r2SCAN+U+rVV10 predicts that tetragonal bismuth cobalt oxide (Bi2Co2O5) [I-4] has a maximum on-site magnetic moment of 2.41 μ_B, a magnetic polarization J of 0.00 T and an energy by which FM order is favored over the best competing order of -47 meV per magnetic atom.
r2SCAN+U predicts that monoclinic nickel(II) metavanadate [P2_1/c] (remark: the magnetic order is undecided) has a maximum on-site magnetic moment of 1.67 μ_B, a magnetic polarization J of 0.25 T and an energy by which FM order is favored over the best competing order of 0.0 meV per magnetic atom.
r²SCAN gives orthorhombic magnesium ruthenium oxide (Mg3RuO5) [Imma] a maximum on-site magnetic moment of 1.16 μ_B and a magnetic polarization J of 0.00 T.
HSE gives rhombohedral chromic oxide [R32] a maximum on-site magnetic moment of 2.47 μ_B, a magnetic polarization J of 0.00 T and an energy by which FM order is favored over the best competing order of -89 meV per magnetic atom. In experiments on Cr2O3 (R-3c), the ordered moment is 2.76 μB (for Cr, extrapolated to 0 K).